{"compound": "amorphous InGaZnO4 with 6.9 OH per nm²", "system": "surface Zn atom (bonded to 4 O; 2.6 Å below the adsorbate-free surface's top heavy atom) beside the adsorbed product of the step O-H* + O-Mg(C5H5)* → (O)2Mg* + CpH (earlier: MgCp2 binds at O-H and loses Cp as CpH), coverage 0.86 per nm²", "method": "PBEsol ΔSCF on r2SCAN+rVV10 geometries", "remark": "its lab check passed, but had no case like this; one small patch, and a learned potential made the glass; the surface is metastable, as it has a lower form; its calibration, in a metal, may not carry over; the product may have lower forms", "BE(Zn 2p3/2) relative to E_vac of the surface prior to adsorption (single-line experimental calibration) [eV]": 1026.24}
{"compound": "hydroxylated wurtzite ZnO(0001), with 5.6 bridging OH per nm²", "system": "surface Zn atom (bonded to 3 O, and to O of the adsorbate; 1.3 Å below the adsorbate-free surface's top heavy atom; Zn-O 1.96 to 1.98 Å, Zn-adsorbate O 2.06 Å) beside intact adsorbed acetic acid, coverage 0.92 per nm²", "method": "r2SCAN ΔSCF on r2SCAN+rVV10 geometries", "remark": "the slab has an unscreened polarization field; the slab's own field lowers the top's lines by roughly 0.2 eV against the substrate's; its calibration, in a metal, may not carry over; at best metastable, as a reacted form is lower; a bond of the surface opens", "BE(Zn 2p3/2) relative to E_vac of the surface prior to adsorption (single-line experimental calibration) [eV]": 1024.47}